Calculated properties

1. clean NiSi(010) surface (indexed in Pnma with b as the shortest axis), F atom (bonded to Ta, and to Si of the surface) of intact adsorbed TaF5, surface coverage 0.89 nm⁻²: r2SCAN on r2SCAN+rVV10 geometries (remark: the thin slab distorts; the surface is metastable, as it has a lower form; partly dissociated, with a bond stretched by over 18%; at best metastable, as a reacted form is lower) Bader charge on F in the ground state -0.86 e, F Bader charge (core-hole state, incl. hole charge) -0.10 e, screening electrons gained by the adsorbate with the core hole (Bader count, which overstates charge transfer) 0.40